{"compound": "MgCdPbZnSe₄", "space_group": "#82", "method": "HSE06 hybrid DFT", "average volume per atom [A^3/atom]": 29.0}
{"compound": "CaHfF₆", "space_group": "#12", "method": "r2SCAN meta-GGA", "remark": "without LO-TO splitting", "top zone-centre optical mode [cm^-1]": 641}
{"compound": "ScIn₃O₆", "space_group": "#146", "system": "at the lattice parameters of YIn₃O₆", "method": "DFT (PBEsol)", "calculated energy band gap [eV]": 1.82}
{"compound": "PtAu₂", "space_group": "#139", "method": "HSE12+SOC", "density of states within about 0.2 eV of the Fermi energy [states/eV per atom]": 0.306, "mean Fermi velocity ⟨vF⟩ [10⁵ m/s]": 10.94}
{"compound": "RuNi2Cu", "space_group": "P-6m2", "method": "DFT (PBEsol)", "compression modulus [GPa]": 232}
{"compound": "YGa₃Al₂", "space_group": "#164", "method": "LDA+SOC", "density of states within about 0.2 eV of the Fermi energy [states/eV per atom]": 0.215}
{"compound": "Ca6SnPbNF", "space_group": "F-43m", "method": "r2SCAN meta-GGA", "hole effective mass (harmonic mean over directions) [m0]": 0.095, "max. Γ phonon freq. (computed cell) [cm^-1]": 429.5, "ΔH_mix relative to Ca₆Pb₂NF (Fm3̄m) and Ca₆Sn₂NF (Fm3̄m) [meV per atom]": 0.193}
{"compound": "MnO", "space_group": "#36", "system": "-3% biaxial strain parallel to (001), zero out-of-plane strain", "method": "LDA+U", "magnetic moment [μ_B/atom]": 0.00}
{"compound": "Na₂PtI₂Br₄", "space_group": "#2", "method": "DFT-LDA", "formation energy [eV per atom]": -1.10}
{"compound": "rhombohedral GeTe", "method": "DFT-LDA", "remark": "doubtful", "calculated energy band gap [eV]": 0.47, "experimental value": "optical gap = 0.8 eV (crystalline, approximate absorption edge, probably Burstein-shifted above the true gap)"}
{"compound": "MgZn2SeTe2", "space_group": "P3m1", "method": "DFT (PBEsol)", "remark": "without LO-TO splitting", "top zone-centre optical mode [cm^-1]": 310}
{"compound": "Sc₂Se₂Te", "space_group": "#71", "system": "+1.5% biaxial strain parallel to (100), zero out-of-plane strain", "method": "HSE12", "calculated energy band gap [eV]": 1.79}